DFT results

At the PBEsol level, magnesium chromium nitride (Mg2CrN3) [C2/c, No. 15] shows a density of states within about 0.4 eV of the Fermi energy of 0.306 states/eV per atom, a spin polarization near the Fermi level of 92.00 % and a maximum local spin moment of 0.914 μB.

At the PBEsol+D3 level, C4N5Se3 [P-1, No. 2] (under an applied pressure of 4.5 GPa) shows a density of states within about 0.4 eV of the Fermi energy of 0.154 states/eV per atom.

According to vdW-DF-cx, intermetallic VZnHgGa [Pmmm, No. 47] has a density of states within about 0.4 eV of the Fermi energy of 0.617 states/eV per atom.

According to LDA, indium gallium selenide (InGaSe2) [P4/mmm, No. 123] has a density of states within about 0.4 eV of the Fermi energy of 0.382 states/eV per atom.

At the PBEsol level, Ta8Ru3Zn [P4/mmm] shows a density of states within about 0.4 eV of the Fermi energy of 0.733 states/eV per atom.

According to HSE06, intermetallic Hf3Cr2In3 [Immm, No. 71] (antiferromagnetic order between adjacent (001) planes) has a density of states within about 0.4 eV of the Fermi energy of 0.553 states/eV per atom and a maximum local spin moment of 3.022 μB.

At the LAK level, intermetallic Pt6AlIn [I4/mmm, No. 139] shows a density of states within about 0.4 eV of the Fermi energy of 0.611 states/eV per atom.

According to r2SCAN-L, intermetallic Fe2CoPd9 [P4/mmm, No. 123] has a density of states within about 0.4 eV of the Fermi energy of 0.902 states/eV per atom, a spin polarization near the Fermi level of -46.95 % and a maximum local spin moment of 3.280 μB.